Simulation summary

r2SCAN run on Ag2 Au2 O4 Pb1 Sn1 in C2, no. 5, +0.5% (001) biaxial strain finished: distance from O to its farthest first-shell neighbor = 2.327 Å
PBEsol run on Ti6NbMoC4 in R3m finished: elastic modulus C33 = 328.1 GPa, elastic modulus C44 = 39.54 GPa, isotropic Poisson ratio (VRH) = 0.385, polycrystalline longitudinal elastic wave velocity vl = 6.327 km/s, isotropic aggregate VS = 2.732 km/s, Debye temperature from elastic constants = 392.5 K
PET-OMAD-S (machine-learned potential) run on Cu2 Li1 Si1 in Fm-3m, no. 225, pressure: 10 GPa finished: polycrystalline shear modulus in the Voigt-Reuss-Hill approximation = 64.76 GPa, E_VRH = 170.2 GPa, elastic modulus C11 = 184.9 GPa, elastic modulus C12 = 136.7 GPa, elastic modulus C44 = 122.2 GPa, isotropic Poisson ratio (VRH) = 0.314
HSE06 run on gallium(III) telluride in Imm2, no. 44 finished: computed energy gap = 0.97 eV [experiment: Ga2Te3 (sphalerite, F-43m): band gap = 1.35 eV (298 K)]
r2SCAN run on Cu1 I1 O6 Sr1 in P312, no. 149, uniaxially strained by +1.5% along [1-100], zero transverse strain (remark: doubtful: two programs disagree under PBEsol) finished: strain energy = 1.889 meV/atom, axial stress under uniaxial loading (tensile positive) = 2.940 GPa
PET-MAD-S 1.6 (machine-learned potential) run on Nb3 Pd8 Ti1 in Immm, no. 71 (remark: doubtful: the cell and its end members may not have kept one structure) finished: mixing energy relative to NbPd2 and TiPd2 in the I4/mmm structure = 5.679 meV/atom
HSE06 run on Cs2RbTlF4 in P2/m finished: lowest zone-centre optic mode frequency (negative when imaginary) = -36.97 cm⁻¹
HSE06 run on Nb1 Pt1 in Pmma, no. 51 finished: atomic volume = 16.0 Å3/atom
HSE06 run on Cs2AgBiBr6 in Fm-3m, +1.5% biaxial strain in the (001) plane finished: computed energy gap = 2.16 eV [experiment: unstrained Cs2AgBiBr6 (double perovskite, Fm-3m): band gap = 1.95 eV]
r2SCAN run on iron monosilicide in P6/mmm, no. 191 finished: electronic DOS in a window of about ±0.2 eV centered on the Fermi energy = 0.527 states/eV per atom, largest local spin magnetic moment μ_spin = 1.547 Bohr magnetons
RPA@r2SCAN run on Cs1 H6 Ir1 Sr1 in F-43m, no. 216 finished: ΔEf = -0.45 eV per atom
PBEsol run on silver sulfide in P2_12_12_1, no. 19 finished: bulk modulus = 94 GPa